Q: What does rev-vdW-DF2 give for Hf/1H-NbS2 free-standing monolayer with one S2 double vacancy, both S atoms of a column removed (one Hf atom) (adsorption site, 46-atom periodic sheet)?
A: The work function (on the atom's side) is 5.40 eV.

Task: estimate the rev-vdW-DF2 result for an adlayer of iPr-amd on Al/Cu-terminated η2-CuAl(001) (axes b < c < a) (1.48 nm² cell, iPr-amd: N,N'-diisopropylacetamidinate) (remark: at best metastable in rev-vdW-DF2; may be far too high, as forms that rebuild the surface were set aside).
Answer: work function (2.7 per nm²) 2.63 eV and mean Bader charge per adsorbate (2.7 per nm²) -0.94 e

Task: estimate the rev-vdW-DF2 result for an adlayer of iPr-amd on Al/Cu-terminated θ-CuAl2(101) (1.88 nm² cell, iPr-amd: N,N'-diisopropylacetamidinate) (remark: the surface itself rearranges).
Answer: work function (2.1 per nm²) 2.71 eV and mean Bader charge per adsorbate (2.1 per nm²) -1.00 e

Q: What does r2SCAN+rVV10 give for a rearranged form of bare C54-TiSi2(001), after adsorbing 15.3 S per nm² (1.57 nm² cell) (remark: a rebuilt layer, which a real surface needn't reach)?
A: The work function is 5.02 eV and the change in work function from the unmodified surface is 0.52 eV.

Q: What does rev-vdW-DF2 give for an adlayer of EtCp on Al-terminated Ni2Al3(10-11) (1.21 nm² cell)?
A: The work function (0.8 per nm²) is 3.69 eV, the mean Bader charge per adsorbate (0.8 per nm²) is -1.93 e, the work function (1.7 per nm²) is 3.59 eV, the mean Bader charge per adsorbate (1.7 per nm²) is -1.91 e, the work function (2.5 per nm²) is 3.44 eV and the mean Bader charge per adsorbate (2.5 per nm²) is -1.60 e.

Task: estimate the rev-vdW-DF2//r2SCAN+rVV10 result for initially bare Nb(110), after adsorbing 9.8 O per nm² (0.92 nm² cell) (remark: r2SCAN+rVV10 missed its lab check on level shifts).
Answer: work function 4.88 eV and change in work function from the unmodified surface 0.16 eV

Q: What does RPBE//r2SCAN+rVV10 give for the (111) surface of CoSi2, terminated by a Si-Co-Si trilayer and initially bare, after adsorbing 0.9 N per square nanometre (in-plane supercell area: 1.10 nm2) (remark: a rebuilt layer, which a real surface needn't reach; r2SCAN+rVV10's magnetism here may be an artefact)?
A: The work function is 4.78 eV and the change in work function from the unmodified surface is -0.27 eV.

Task: estimate the rev-vdW-DF2//r2SCAN+rVV10 result for O-adsorbed Ag(111) (θ = 6.9 O/nm², initially adsorbate-free surface) (in-plane supercell area: 0.86 nm2) (remark: a rebuilt layer, which a real surface needn't reach; r2SCAN+rVV10 missed its lab check on level shifts).
Answer: work function 5.21 eV and change in work function from the unmodified surface 0.47 eV

Q: What does r2SCAN on rescaled PBEsol geometries give for an unsupported nanowire of diameter 0.87 nm with its axis along [110], made of Co (Fm-3m) (14 atoms/cell) (remark: this method missed its lab check on elements' work functions)?
A: The work function is 4.46 eV.

Q: What does RPBE//r2SCAN+rVV10 give for Br-adsorbed Rh(100) (θ = 3.5 Br/nm², initially adsorbate-free surface) (in-plane supercell area: 1.15 nm2) (remark: r2SCAN+rVV10 missed its lab check on level shifts)?
A: The work function is 4.42 eV and the change in work function from the unmodified surface is -0.51 eV.

Q: What does PBEsol on rescaled r2SCAN geometries give for a free-standing (100) nanofilm (thickness 0.67 nm) of NbP (I4_1md) (slab of 4 atomic layers, ordered H adlayer (2.6 atoms/nm²) on the top surface) (remark: this method missed its lab check on elements' work functions)?
A: The work function (mean of the top and bottom faces) is 4.62 eV.

Q: What does RPBE on rescaled r2SCAN geometries give for a free-standing 0.44 nm diameter [0001] nanowire of Ti (P63/mmc) (4 atoms per repeat) (remark: this method missed its lab check on elements' work functions)?
A: The work function is 3.42 eV.

Q: What does RPBE on rescaled r2SCAN geometries give for an unsupported nanowire of diameter 0.87 nm with its axis along [0001], made of TaSi2 (P6_222) (27-atom Ta9Si18 repeat unit) (remark: this method missed its lab check on elements' work functions; partly reconstructed from the ideal cut)?
A: The work function is 4.26 eV.